{"compound": "Sc2HfIr2", "space_group": "P-3m1", "method": "GGA-PBEsol", "density of states within about 0.2 eV of the Fermi level [states/eV per atom]": 0.585, "shear modulus (Hill average) [GPa]": 56.38, "Young's modulus (Hill average) [GPa]": 149.8, "elastic constant C11 [GPa]": 227.2, "elastic constant C12 [GPa]": 110.0, "elastic constant C13 [GPa]": 114.2}
{"compound": "SrCaAg", "space_group": "I4mm", "system": "(110) surface, 10.7 Å film", "method": "SCAN", "density of states within about 0.2 eV of the Fermi level [states/eV per atom]": 0.869}
{"compound": "Ta-Nb compound TaNb11", "system": "(001) slab, about 15 Å thick", "method": "vdW-DF3-opt1", "density of states within about 0.2 eV of the Fermi level [states/eV per atom]": 1.160}
{"compound": "cubic Mg-Ce compound MgCe", "space_group": "Pm-3m, cubic", "method": "LDA", "density of states within about 0.2 eV of the Fermi level [states/eV per atom]": 5.479, "mean Fermi velocity [10⁵ m/s]": 0.631}